Relaxed structures from a DFT study of Mg on Si's site next to Sn on Si's site in SiO2 (P3221)

They can include metastable forms, forms that only their symmetry keeps from distorting, and reference structures, such as a clean host or a free molecule. Many lattices were held, and may come from another functional. Learned potentials proposed many of the starting structures, and made any amorphous part.

A supercell with the defect (1 Mg, 96 O, 46 Si and 1 Sn atoms, charge -1, net moment 1 μB), relaxed in HSE06:
144
Lattice="-12.2981 4.2602 0 -2.4596 -12.7805 0 7.3788 4.2602 10.8321" pbc="T T T"
Si -8.426 -6.268 0.038
Si -10.983 -2.024 0.011
Si -1.188 -2.007 0.005
O -4.637 -10.257 0.326
O -6.897 -6.057 0.523
O -2.14 -5.995 0.562
O -11.391 -5.734 0.644
O -4.647 -1.756 0.643
O -7.094 2.458 0.623
O -9.54 -1.765 0.673
O -12.044 2.497 0.668
O -13.873 -7.229 1.001
O -7.087 -2.517 1.128
O -2.213 -2.517 1.146
O -9.565 1.724 1.122
O -4.608 1.782 1.144
O -4.516 -6.74 1.213
O -12 -2.491 1.163
O -9.189 -6.79 1.36
Sn -3.351 -10.951 1.545
Si -10.721 -6.473 1.845
Si -6.006 -6.529 1.786
Si -1.172 -6.487 1.757
Si -8.519 -2.257 1.818
Si -3.666 -2.293 1.808
Si -10.992 2.035 1.799
Si -6.065 2.02 1.787
O -11.37 -7.868 2.392
O -6.522 -7.912 2.429
O -4.183 -3.686 2.43
O -1.723 0.309 2.383
O -1.655 -7.84 2.472
O -9.012 -3.622 2.507
O 0.792 -3.578 2.5
O -6.55 0.646 2.472
O -1.115 -5.328 2.887
O 1.451 -1.074 2.912
O -6.001 3.167 2.919
O -3.42 -9.714 3.016
O -6.045 -5.407 2.955
O -3.656 -1.242 3.034
O -8.42 -1.118 2.954
O -10.71 -5.527 3.175
Si -9.889 4.329 3.524
Si -7.494 -8.503 3.574
Si -2.558 -8.514 3.62
Si -5.101 -4.28 3.617
Si -0.171 -4.244 3.604
Si -2.674 -0.088 3.604
Si -7.494 0.018 3.618
Si -9.883 -4.269 3.703
O -3.565 -7.42 4.245
O -8.389 -7.339 4.231
O -3.559 1.125 4.197
O -8.44 1.157 4.249
O 1.446 1.213 4.151
O -10.889 -3.165 4.306
O -5.999 -3.132 4.304
O -1.1 -3.127 4.296
O 0.751 -4.923 4.737
O -4.142 3.609 4.744
O -9.022 3.681 4.729
O -1.598 -9.081 4.8
O -4.166 -4.924 4.764
O -1.792 -0.655 4.836
O -6.57 -0.618 4.776
O -8.896 -4.802 4.871
Si -8.464 -6.255 5.421
Si -3.619 -6.298 5.395
Si 1.304 -6.268 5.422
Si -3.653 2.215 5.387
Si -8.551 2.292 5.394
Si 1.325 2.266 5.374
Si -6.078 -1.995 5.454
Si -1.205 -2.013 5.458
O -2.142 -6.051 5.982
O -7.013 -6.077 6.087
O -4.632 -1.755 6.125
O -9.546 -1.73 6.053
O 0.24 -1.701 6.089
O -2.216 2.437 6.076
O 2.757 2.445 6.082
O -7.121 2.519 6.09
O 2.693 -2.465 6.508
O -4.684 1.719 6.527
O 0.265 1.723 6.47
O -7.052 5.99 6.528
O -4.568 -6.815 6.593
O 0.304 -6.74 6.598
O -2.183 -2.553 6.623
O -7.107 -2.45 6.606
Si -6.024 -6.596 7.244
Si -1.173 -6.504 7.187
Si 1.275 -2.214 7.217
Si -6.113 1.983 7.233
Si -1.158 1.956 7.192
Si 3.802 1.952 7.199
Si -3.633 -2.291 7.276
Si -8.56 -2.183 7.254
O 0.734 -3.591 7.849
O -1.675 -7.875 7.862
O 3.217 -7.823 7.91
O -4.178 -3.675 7.881
O -6.642 0.633 7.914
O -1.646 0.587 7.891
O 3.304 0.582 7.881
O -4.103 4.803 7.862
O -1.182 -5.331 8.292
O -1.045 3.1 8.331
O 3.891 3.075 8.347
O -5.972 -5.516 8.425
O 3.735 -5.279 8.353
O 1.387 -1.105 8.382
O -6.001 3.115 8.381
O -3.517 -1.18 8.453
Si 2.283 -8.523 9.016
Si -0.229 -4.229 8.975
Si 2.316 0.032 9.037
Si -5.059 4.238 9.034
Si -0.159 4.264 9.001
Si -5.13 -4.291 9.051
Si 4.631 -4.143 9.091
Si -2.549 -0.042 9.083
O 3.664 -2.893 9.511
O 1.22 -7.478 9.628
O -6.116 -3.141 9.562
O 1.37 1.213 9.595
O -1.113 5.395 9.635
O -1.133 -3.103 9.679
O -3.496 1.112 9.692
O -5.981 5.402 9.669
O 0.667 -4.929 10.104
O -4.155 -4.882 10.203
O -1.56 -0.619 10.219
O -4.125 3.614 10.191
O 5.672 3.647 10.198
O 0.755 3.666 10.192
O 3.186 -0.504 10.287
O 5.361 -4.623 10.396
Mg -5.612 -1.633 10.617
Si 1.235 -6.292 10.727
Si 3.748 -1.931 10.805
Si 1.286 2.277 10.807
Si -1.177 6.507 10.811
